Computed values

Crystal & Space group & Case & Theory & Remark & Result & measured \\
\hline
WTi3O8 & Cmmm & neutral O vacancy (site 2 of 3), 24-atom cell, from the pure elements & DFT-PBEsol & - & E$_{form}$ 5.55 eV & - \\
Hf$_2$S & No. 194 & neutral C$_{i}$ defect, 24-atom simulation cell & DFT-PBEsol & - & maximum displacement of a host atom from its unrelaxed position 0.102 Å & - \\
Cu$_2$InAlO$_4$ & No. 166 & Hg$_{In}$ defect, substituted fraction x = 1/4 & DFT-PBEsol & - & total magnetization of the cell 0.999 μB; maximum atom-resolved spin moment 0.085 μB & - \\
TiSiC$_2$ & No. 156 & - & SevenNet-0 (machine-learned potential) & - & atomic volume 11.7 Å^3/atom & - \\
SnSi$_2$ (100) & No. 12 & hydrogen-terminated film, 6.2 Å thick & DFT-PBE & - & EA 3.75 eV & - \\
SiO$_2$ (100) & No. 33 & 5.1 Å thick & DFT-PBEsol & doubtful: it includes the strain energy of another functional's geometry & surface energy per unit area 0.70 J/m2 & SiO2 (phase not stated): mean surface energy = 0.3 J/m² \\
Mn$_2$GaAl (110) & No. 47 & 6.5 Å thick & PW91 & - & net magnetization 1.43 μB/atom & - \\
TaMo2SnSe3S5 & P3m1 & - & DFT (LDA) & - & formation energy from the elements -0.71 eV per atom & - \\
Mg$_2$ZnCl$_6$ & No. 12 & 2D form, number of layers: 1 & DFT (LDA) & - & calculated band gap 5.20 eV & - \\
CoCuGe$_2$ (100) & No. 31 & 8.7 Å thick & PET-OMat-S (machine-learned potential) & - & surface energy per unit area 1.28 J/m2 & - \\
ZrTaC2 & R-3m & Ti substituting for Ta, 1 in 7 & DFT-PBEsol & - & substitution energy -0.32 eV & - \\
ZnSnO$_3$ (001) & No. 12 & 17.7 Å thick & MACE-MPA-0 (machine-learned potential) & - & surface energy per unit area 0.61 J/m2 & - \\
PtMoO$_4$ & No. 65 & neutral Mo$_{Pt}$ defect, 24-atom simulation cell & DFT-PBEsol & - & mean outward displacement of first-shell atoms from the defect site -0.069 Å; maximum displacement of a host atom from its unrelaxed position 0.082 Å & - \\
alpha-Sn & - & - & GFN1-xTB (tight binding) & - & longitudinal acoustic velocity (polycrystalline average) 3.768 km/s; polycrystalline shear wave velocity 1.715 km/s; Debye characteristic temperature from elastic data 177.0 K & Debye temperature = 210 K (gray); Sn (I41/amd): longitudinal speed of sound = 3380 m/s (293 K), transverse speed of sound = 1.67 km/s (293 K, isotropic solid) \\
Ge2SeTe & P21/m & - & rev-vdW-DF2 & - & atomic volume 25.6 Å^3/atom & - \\
tetragonal WSi$_2$ & - & - & DFT-PBE & doubtful: it includes the strain energy of another functional's geometry & formation energy from the elements -0.34 eV per atom & formation enthalpy = -94.1 kJ/mol (298 K) \\